First-principles data

compound; space group; system; method; remark; surface energy per unit area [J/m^2]
MgScGaO4(11-20) surface; R3m, rhombohedral; 8.2 Å film; GGA-PBEsol; doubtful: the cells may differ in a second way, such as a distortion that only some of them made, so their differences needn't come from the stated change; 1.22
Fe2CoNi; Pmmm; (110) surface, 7.9 Å film; LDA; -; 2.88
Au3In; Pmmn; (100) surface, 7.1 Å film; GGA-PBE; doubtful: it includes the strain energy of another functional's geometry; 0.71
ordered InSbSe0.5Te2.5(010) surface; Cm, monoclinic; 8.5 Å film; GGA-PBE; -; 0.10
SnGeO4; P-421m; (100) surface, 9.2 Å film; PBE+D3(BJ); doubtful: it includes the strain energy of another functional's geometry; 1.30
β-TaNO; P21/c; (001) surface, 10.3 Å film; GGA-PBE; -; 1.56
ordered YSc0.5In0.5N2(11-20) surface; R-3m, rhombohedral; 5.1 Å film; PET-OMAD-S (machine-learned potential); -; 2.34
tetragonal tungsten monoboride(110) surface; -; 4.4 Å film; SevenNet-0 (machine-learned potential); -; 2.44
ordered Ta0.5Nb0.5C(110) surface; P4/mmm, tetragonal; 4.4 Å film; PET-OMat-S (machine-learned potential); -; 1.40
Ga2AlPAs2(010) surface; Imm2, orthorhombic; 18.0 Å film; PET-OMat-S (machine-learned potential); -; 0.56
BiVN2F2(010) surface; Cmmm, orthorhombic; 3.8 Å film; LDA; doubtful: it includes the strain energy of another functional's geometry; 0.43
HfGeO4; I41/a; (001) surface, 5.3 Å film; revPBE; doubtful: it includes the strain energy of another functional's geometry; 0.78